Task: estimate the optB88-vdW on rev-vdW-DF2 geometries result for an ordered monolayer of the thiol C11H24S (R-SH → RS* + ½ H2, R = undecyl) on bare Cu(111) (remark: not checked against measurements; without the metal adatoms that real thiolates bind; a small difference, which magnifies errors).
Answer: ΔE per added molecule (3.64 → 4.55 molecules/nm², ΔE < 0 favorable) -2.3 eV and ΔE per added molecule (4.55 → 5.21 molecules/nm², ΔE < 0 favorable) -2.3 eV

Q: What does optB88-vdW//r²SCAN+rVV10 give for an inhibitor layer of butylamine (bound by BuNH2 + OH* → C4H10N* + H2O) on amorphous SiO2 surface with an OH density of 4.1 nm⁻² (1.45 nm² cell) (remark: r2SCAN+rVV10 missed its lab check on layers' densities and losses; one patch of a glass that a learned potential made; the full layer is unfavourable at 200 °C and 100 Pa; the slab has a lower form; this layer may not form)?
A: The coverage-dependent reaction energy per added molecule (2.8 to 3.4 molecules per nm²) is 0.16 eV and the coverage-dependent reaction energy per added molecule (3.4 to 4.1 molecules per nm²) is 0.82 eV.